Calculated properties

Crystal, Symmetry, System, Functional, Remark, Result
β-Ga2O3, No. 12, "O-site vacancy next to a Ca-on-Ga substitution (V_O–Ca_Ga), Ga site with 6 O neighbours at a mean 2.00 Å and O site with 3 Ga neighbours at a mean 1.87 Å, magnetic moment 1 μ_B at q = 0 and 0 μ_B at q = -1, metastable configuration at q = 0", HISS + one-dimensional multiphonon theory with HSE06 coupling, "one charge is never the lowest (negative U); the host also self-traps holes; other routes probably dominate; such values missed their lab check badly, and real capture can be far faster", hole capture cross section by direct multiphonon emission at 300 K for the defect in charge state -1 7.1e-19 cm²
wurtzite ZnO, P63mc, "As on Zn's site, net spin 0 μB at charge +3 and 1 μB at charge +2", DD-r²SCAN + one-dimensional multiphonon theory with HSE06 coupling, "one charge is never the lowest (negative U); other routes probably dominate; the repulsion is overstated; such values missed their lab check badly, and real capture can be far faster", hole capture cross section by direct multiphonon emission at 300 K for the defect in charge state +2 1.1e-24 cm²
Si, -, "Si interstitial next to B on a lattice site (Si_i–B_Si), μ_tot(q = +1) = 0 μB, μ_tot(q = 0) = 1 μB", DD-r²SCAN + one-dimensional multiphonon theory with HSE06 coupling, "one charge is never the lowest (negative U); the carrier changes its orbital on the way; such values missed their lab check badly, and real capture can be far faster", hole capture cross section by direct multiphonon emission at 300 K for the defect in charge state 0 2.8e-16 cm²
cubic BAs, No. 216, "Ti-on-B substitution (Ti_B), net spin moment: 0 μB for charge +1, 1 μB for charge 0, metastable defect configuration for charge +1", HSE06 + one-dimensional multiphonon theory, "other routes probably dominate; such values missed their lab check badly, and real capture can be far faster", "hole capture cross section by direct multiphonon emission at 300 K for the defect in charge state 0 9.7e-24 cm²; hole capture cross section by direct multiphonon emission at 150 K for the defect in charge state 0 2.3e-24 cm²; hole capture cross section by direct multiphonon emission at 450 K for the defect in charge state 0 3.4e-23 cm²; C_p (300 K, direct multiphonon capture, defect charge q = 0 before capture) 1.6e-16 cm³/s; apparent activation energy E_σ for hole capture at charge 0, from the cross-section near 300 K 0.07 eV"
CdTe, -, "Sb-on-Cd substitution (Sb_Cd), μ_tot(q = +1) = 0 μB, μ_tot(q = 0) = 1 μB", r²SCAN + one-dimensional multiphonon theory with HSE06 coupling, "one vibration describes it poorly; other routes probably dominate; such values missed their lab check badly, and real capture can be far faster", "σ_n (direct multiphonon, 300 K, q = +1) 7.7e-17 cm²"
β-Si3N4, No. 176, "H interstitial defect next to Si on the N site (H_i–Si_N), at the N site with 3 Si neighbors (average distance 1.74 Å), spin moment 1 μB in the -1 charge state and 0 μB in the -2 charge state, with the -1 charge state in a metastable structure", HISS + one-dimensional multiphonon theory with HSE06 coupling, "one charge is never the lowest (negative U); the pair isn't bound at some charges; depends on where the coupling is taken; such values missed their lab check badly, and real capture can be far faster", "σ_n (direct multiphonon, 300 K, q = -1) 1.6e-19 cm²"
rhombohedral perovskite LaAlO3, -, "Bi on Al's site, net spin 1 μB at charge +1 and 0 μB at charge 0", HSE06 + one-dimensional multiphonon theory, "one charge is never the lowest (negative U); other routes probably dominate; such values missed their lab check badly, and real capture can be far faster", "σ_n (direct multiphonon, 300 K, q = +1) 8.9e-24 cm²; σ_n (direct multiphonon, 150 K, q = +1) 3.2e-24 cm²; σ_n (direct multiphonon, 450 K, q = +1) 3.7e-23 cm²; direct multiphonon rate coefficient for electron capture at T = 300 K into the defect with initial charge q = +1 1.4e-16 cm³/s; local Arrhenius activation energy of the electron-capture cross-section σ_n at about 300 K, trap charge +1 before capture 0.07 eV"
4H-SiC, -, "Y-on-Si substitution (Y_Si), at the k site of Si, total magnetic moment 1 μ_B for q = 0 and 0 μ_B for q = -1", HISS + one-dimensional multiphonon theory with HSE06 coupling, "from an extrapolated curve; other routes probably dominate; such values missed their lab check badly, and real capture can be far faster", hole capture cross section by direct multiphonon emission at 300 K for the defect in charge state -1 3.6e-15 cm²
AlN, -, "Re-on-Al substitution (Re_Al), μ_tot(q = +1) = 1 μB, μ_tot(q = 0) = 0 μB", HSE06 + one-dimensional multiphonon theory, "other routes probably dominate; such values missed their lab check badly, and real capture can be far faster", "σ_n (direct multiphonon, 300 K, q = +1) 3.9e-24 cm²; σ_n (direct multiphonon, 150 K, q = +1) 1.4e-24 cm²; σ_n (direct multiphonon, 450 K, q = +1) 1.7e-23 cm²; direct multiphonon rate coefficient for electron capture at T = 300 K into the defect with initial charge q = +1 8.2e-17 cm³/s; local Arrhenius activation energy of the electron-capture cross-section σ_n at about 300 K, trap charge +1 before capture 0.07 eV"
InGaZnO4, No. 10, "Li-on-Zn substitution next to an Al-on-Ga substitution (Li_Zn–Al_Ga), cation-ordered structure, total magnetic moment 1 μB for q = 0 and 0 μB for q = -1", HISS + one-dimensional multiphonon theory with HSE06 coupling, "the pair isn't bound at some charges; from an extrapolated curve; near or past the s-wave limit, so it only shows fast capture; such values missed their lab check badly, and real capture can be far faster", hole capture cross section by direct multiphonon emission at 300 K for the defect in charge state -1 2.3e-13 cm²
m-ZrO2, -, "Zr interstitial (Zr_i), μ_tot(q = +3) = 1 μB, μ_tot(q = +2) = 0 μB", HSE06 + one-dimensional multiphonon theory, "other routes probably dominate; such values missed their lab check badly, and real capture can be far faster", "σ_n (direct multiphonon, 300 K, q = +3) 5.1e-16 cm²; σ_n (direct multiphonon, 150 K, q = +3) 4.6e-16 cm²; σ_n (direct multiphonon, 450 K, q = +3) 8.4e-16 cm²; direct multiphonon rate coefficient for electron capture at T = 300 K into the defect with initial charge q = +3 3.4e-09 cm³/s; local Arrhenius activation energy of the electron-capture cross-section σ_n at about 300 K, trap charge +3 before capture 0.02 eV"
bixbyite In2O3, No. 206, "In-site vacancy next to a F-on-O substitution (V_In–F_O), In site surrounded by 6 O atoms averaging 2.19 Å away, m_tot(q = -1) = 1 μB, m_tot(q = -2) = 0 μB", HSE06 + one-dimensional multiphonon theory, "one charge is never the lowest (negative U); the host also self-traps holes; from an extrapolated curve; other routes probably dominate; such values missed their lab check badly, and real capture can be far faster", "hole capture cross section by direct multiphonon emission at 300 K for the defect in charge state -2 2.8e-15 cm²; hole capture cross section by direct multiphonon emission at 150 K for the defect in charge state -2 2.1e-15 cm²; hole capture cross section by direct multiphonon emission at 450 K for the defect in charge state -2 4.6e-15 cm²; C_p (300 K, direct multiphonon capture, defect charge q = -2 before capture) 1.4e-08 cm³/s; apparent activation energy E_σ for hole capture at charge -2, from the cross-section near 300 K 0.03 eV"
GaN, -, "N interstitial next to a H interstitial defect (N_i–H_i), μ_tot(q = +2) = 0 μB, μ_tot(q = +1) = 1 μB", DD-r²SCAN + one-dimensional multiphonon theory with HSE06 coupling, "a lower electronic state was found; the pair isn't bound at some charges; such values missed their lab check badly, and real capture can be far faster", hole capture cross section by direct multiphonon emission at 300 K for the defect in charge state +1 3e-20 cm²
Ge, -, "Ga on a lattice site next to Al on a lattice site (Ga_Ge–Al_Ge), μ_tot(q = -1) = 1 μB, μ_tot(q = -2) = 0 μB", HSE06 + one-dimensional multiphonon theory, "the pair isn't bound at some charges; the carrier changes its orbital on the way; from an extrapolated curve; other routes probably dominate; such values missed their lab check badly, and real capture can be far faster", "σ_n (direct multiphonon, 300 K, q = -1) 5.8e-19 cm²; σ_n (direct multiphonon, 150 K, q = -1) 1.1e-20 cm²; σ_n (direct multiphonon, 450 K, q = -1) 3.2e-18 cm²; direct multiphonon rate coefficient for electron capture at T = 300 K into the defect with initial charge q = -1 1.5e-11 cm³/s; local Arrhenius activation energy of the electron-capture cross-section σ_n at about 300 K, trap charge -1 before capture 0.13 eV"
α-quartz GeO2, No. 152, "F-on-O substitution (F_O), μ_tot(q = +1) = 0 μB, μ_tot(q = 0) = 1 μB", r²SCAN + one-dimensional multiphonon theory with HSE06 coupling, "one charge is never the lowest (negative U); one vibration describes it poorly; from an extrapolated curve; other routes probably dominate; such values missed their lab check badly, and real capture can be far faster", "σ_n (direct multiphonon, 300 K, q = +1) 3.9e-16 cm²"
tetragonal SrTiO3, I4/mcm, "Pd on Ti's site, net spin 1 μB at charge -1 and 2 μB at charge -2", HSE06 + one-dimensional multiphonon theory, "the carrier changes its orbital on the way; depends on the cell's size; may include a distortion of the host itself; such values missed their lab check badly, and real capture can be far faster", "σ_n (direct multiphonon, 300 K, q = -1) 3.2e-16 cm²; σ_n (direct multiphonon, 150 K, q = -1) 4.7e-16 cm²; σ_n (direct multiphonon, 450 K, q = -1) 2.4e-16 cm²; direct multiphonon rate coefficient for electron capture at T = 300 K into the defect with initial charge q = -1 3.7e-09 cm³/s; local Arrhenius activation energy of the electron-capture cross-section σ_n at about 300 K, trap charge -1 before capture -0.02 eV"
HfZrO4, Pc, "Si on Hf's site next to a vacancy of O, on the O site with 2 Hf + 2 Zr neighbours at a mean 2.19 Å, net spin 1 μB at charge +1 and 0 μB at charge 0, in a metastable form at charge 0", HISS + one-dimensional multiphonon theory with HSE06 coupling, "one charge is never the lowest (negative U); other routes probably dominate; such values missed their lab check badly, and real capture can be far faster", "σ_n (direct multiphonon, 300 K, q = +1) 9.9e-16 cm²"
ZnSe, -, "Se on the Zn site (Se_Zn), μ_tot(q = +1) = 1 μB, μ_tot(q = 0) = 0 μB", r²SCAN + one-dimensional multiphonon theory with HSE06 coupling, "from an extrapolated curve; other routes probably dominate; such values missed their lab check badly, and real capture can be far faster", "σ_n (direct multiphonon, 300 K, q = +1) 6.1e-20 cm²"
alpha-Al2O3, -, "Hg-on-Al substitution (Hg_Al), μ_tot(q = 0) = 1 μB, μ_tot(q = -1) = 0 μB", DD-r²SCAN + one-dimensional multiphonon theory with HSE06 coupling, "from an extrapolated curve; other routes probably dominate; such values missed their lab check badly, and real capture can be far faster", hole capture cross section by direct multiphonon emission at 300 K for the defect in charge state -1 3.5e-21 cm²
GaAs, -, "Pd-on-Ga substitution (Pd_Ga), μ_tot(q = -1) = 2 μB, μ_tot(q = -2) = 1 μB", r²SCAN + one-dimensional multiphonon theory with HSE06 coupling, "the spin is unsure; such values missed their lab check badly, and real capture can be far faster", "σ_n (direct multiphonon, 300 K, q = -1) 9.8e-18 cm²"